formula; space group; theory; remark; result; measured
Fe2VO5; P-1; r²SCAN+rVV10; -; net spin moment 0.5 μB/atom; -
KCr3S5; C2/m; r²SCAN; -; E_f -1.2 eV per atom; -
TaN2; C2/m; r²SCAN; -; net spin moment 0.0 μB/atom; -
CsBF4; Pnma; PBEsol; -; calculated energy band gap 7.8 eV; -
Al2Si2O7; P-1; r²SCAN; -; E_f -3.1 eV per atom; Al2Si2O7 (metakaolinite): formation enthalpy = -792.7 kcal/mol (298 K)
Mn3Ge2As; Cmcm; r²SCAN; -; energy of the lowest non-ferromagnetic order relative to the ferromagnetic state 95 meV per magnetic atom; -
B2C; P4/mmm; HSE06; -; calculated energy band gap 2.2 eV; -
SrCaI3; Cmc21; r²SCAN+rVV10; the crystal is unstable; energy change ΔE on giving off solid I 2.44 eV per atom; -
MnPtGe; Pnma; r²SCAN; -; "calculated density 11.04 g/cm³; E_compound − E_competing phases 21 meV/atom; atomization energy per atom 4.75 eV per atom; N(EF) 0.29 per eV per atom"; -
GdNi2Al3; P6/mmm; r²SCAN; -; "calculated density 6.21 g/cm³; E_compound − E_competing phases -9 meV/atom; atomization energy per atom 4.67 eV per atom; N(EF) 0.34 per eV per atom"; -
Re2Rh; Cmcm; r²SCAN; -; E_f -0.2 eV per atom; -
NaMnFeF6; P42nm; r²SCAN+U; -; E_f -2.9 eV per atom; -